Calculated properties

At the r2SCAN+rVV10 level, a surface Si atom (bonded to 4 Ni and Si, and to Cl and Zr of the adsorbate; level with the adsorbate-free surface's top heavy atom) beside intact adsorbed ZrCl4 on clean NiSi(010) (Pnma setting, b the shortest axis) (surface coverage 0.89 nm⁻²) (remark: the thin slab distorts; the surface is metastable, as it has a lower form; a bond of the surface opens) shows a shortest bond length Si-Ni of 2.23 Å, a longest bond length Si-Ni of 2.40 Å, a bond length Si-Si of 2.41 Å, a bond length Si-Cl (to the adsorbate) of 2.18 Å and a bond length Si-Zr (to the adsorbate) of 3.04 Å.